Formula  Space group  Case  Theory  Remark  DOS within ~0.4 eV of E_F [states/eV per atom]
Zr4Ti2NbN7  R-3m  Sc substituting for Zr (site 2 of 2), 25% Sc  PBEsol  -  0.354
Ti₂Pd₂InGa  P6̄m2  neutral vacancy on the indium sublattice, supercell of 36 atoms  optB86b-vdW  -  0.720
Rh₃CuAl₄  Pmmm  -  PBEsol  -  0.362
Au₄In₃Sn₂Sb  P3m1  neutral vacancy on the gold sublattice (next to 1 Au, 4 In and 3 Sn), supercell of 30 atoms  r2SCAN-L  -  0.407
Ca₃Ni₂Sn₄  C2/m  aluminum substituting for tin (9-fold site), on 1 of 16 sublattice sites  PBEsol  -  0.524
Pt₂B  P6₃/mmc  -  HSE06  -  0.419
Ti4Ru3  R-3  -  r2SCAN+SOC  doubtful: the average over energy may be far from the value at the Fermi level itself, and can even change the other way  0.654
orthorhombic Cu2GeSe3  Imm2  Au substituting for Ge, 1 in 5  r²SCAN  -  0.317
L12 Pt₃Ag  -  lithium substituting for platinum, on 1 of 24 sublattice sites  r²SCAN  -  0.800
TaPd2  Immm  -  HSE06  -  0.465
RhAg₂In  P4/mmm  neutral indium antisite on the rhodium site, supercell of 32 atoms  PBEsol  -  0.367
TaNbMoP3  Cm  neutral P vacancy (next to 3 Mo, 2 Nb and 1 Ta), 36-atom cell  r²SCAN  -  0.410